At the Boltzmann equation in the hybrid HSE06 level, YCo3O6 (#12) (temperature: 300) shows a mean phonon thermal conductivity at 300 K from Boltzmann transport with the HSE06 hybrid functional of 34.91 W/(m·K), a phonon thermal conductivity κ_ph at 300 K in the direction of poorest heat conduction, calculated with HSE06 of 16.59 W/(m·K), a maximum-to-minimum directional phonon thermal conductivity ratio at 300 K from HSE06 of 3, a mean relative phonon linewidth at 300 K (HSE06) of 0.5 % and a κ_C/(κ_P + κ_C) at 300 K (phonon BTE, HSE06) of 0.70 %.
At the Boltzmann equation in the hybrid HSE06 level, Be2GeS4 (I-42m) (temperature: 300, grain: 20) shows a mean phonon thermal conductivity at 300 K from Boltzmann transport with the HSE06 hybrid functional of 26.42 W/(m·K), a HSE06 Boltzmann-transport lattice thermal conductivity κ_l along the poorest-conducting direction at 300 K of 22.89 W/(m·K), a max/min LTC anisotropy at 300 K (DFT-HSE06 + BTE) of 1.46, an average fractional linewidth Γ/ω at T = 300 K from the HSE06 phonon BTE of 0.60 %, a κ_C/(κ_P + κ_C) at 300 K (phonon BTE, HSE06) of 0.00 % and an average lattice thermal conductivity at 300 K for a grain size of 20 nm (HSE06) of 5.2 W/(m·K).
At the Boltzmann equation in the hybrid HSE06 level, Lu3YO6 (R3) (temperature: 300) shows a mean phonon thermal conductivity at 300 K from Boltzmann transport with the HSE06 hybrid functional of 11.02 W/(m·K), a HSE06 Boltzmann-transport lattice thermal conductivity κ_l along the poorest-conducting direction at 300 K of 10.58 W/(m·K), a max/min LTC anisotropy at 300 K (DFT-HSE06 + BTE) of 1.06, an average fractional linewidth Γ/ω at T = 300 K from the HSE06 phonon BTE of 1.80 % and a κ_C/(κ_P + κ_C) at 300 K (phonon BTE, HSE06) of 2.00 %.
According to Boltzmann equation in the hybrid HSE06, Ti2SnO6 (P-31m) (temperature: 300) has a mean phonon thermal conductivity at 300 K from Boltzmann transport with the HSE06 hybrid functional of 7.52 W/(m·K), a HSE06 Boltzmann-transport lattice thermal conductivity κ_l along the poorest-conducting direction at 300 K of 7.16 W/(m·K), a max/min LTC anisotropy at 300 K (DFT-HSE06 + BTE) of 1.08, an average fractional linewidth Γ/ω at T = 300 K from the HSE06 phonon BTE of 5.57 % and a κ_C/(κ_P + κ_C) at 300 K (phonon BTE, HSE06) of 8.58 %.
According to Boltzmann equation in the hybrid HSE06, HgIn2SnP4 (#121) (temperature: 300, grain: 50) has a mean phonon thermal conductivity at 300 K from Boltzmann transport with the HSE06 hybrid functional of 8.63 W/(m·K), a HSE06 Boltzmann-transport lattice thermal conductivity κ_l along the poorest-conducting direction at 300 K of 8.51 W/(m·K), a max/min LTC anisotropy at 300 K (DFT-HSE06 + BTE) of 1.02, an average fractional linewidth Γ/ω at T = 300 K from the HSE06 phonon BTE of 0.51 %, a κ_C/(κ_P + κ_C) at 300 K (phonon BTE, HSE06) of 0.62 % and an average lattice thermal conductivity at 300 K for a grain size of 50 nm (HSE06) of 3.1 W/(m·K).
According to Boltzmann equation in the hybrid HSE06, delafossite CuAlO2 (R-3m) (temperature: 300) has a mean phonon thermal conductivity at 300 K from Boltzmann transport with the HSE06 hybrid functional of 61.14 W/(m·K), a HSE06 Boltzmann-transport lattice thermal conductivity κ_l along the poorest-conducting direction at 300 K of 53.29 W/(m·K), a max/min LTC anisotropy at 300 K (DFT-HSE06 + BTE) of 1.44, an average fractional linewidth Γ/ω at T = 300 K from the HSE06 phonon BTE of 0.83 % and a κ_C/(κ_P + κ_C) at 300 K (phonon BTE, HSE06) of 0.24 %. Measurements on CuAlO2 (R-3m) find a thermal conductivity of 3.5 W/(m K) (delafossite, 298 K).
At the Boltzmann equation in the hybrid HSE06 level, Ca2HfO4 (Pbam) (temperature: 300) shows a mean phonon thermal conductivity at 300 K from Boltzmann transport with the HSE06 hybrid functional of 8.62 W/(m·K), a HSE06 Boltzmann-transport lattice thermal conductivity κ_l along the poorest-conducting direction at 300 K of 5.68 W/(m·K), a max/min LTC anisotropy at 300 K (DFT-HSE06 + BTE) of 2.46, an average fractional linewidth Γ/ω at T = 300 K from the HSE06 phonon BTE of 2.03 % and a κ_C/(κ_P + κ_C) at 300 K (phonon BTE, HSE06) of 4.63 %.
According to Boltzmann equation in the hybrid HSE06, BiMnGaO5 (#55) (temperature: 300) (remark: without scattering by spins) has a mean phonon thermal conductivity at 300 K from Boltzmann transport with the HSE06 hybrid functional of 3.40 W/(m·K), a HSE06 Boltzmann-transport lattice thermal conductivity κ_l along the poorest-conducting direction at 300 K of 3.18 W/(m·K) and a max/min LTC anisotropy at 300 K (DFT-HSE06 + BTE) of 1.16.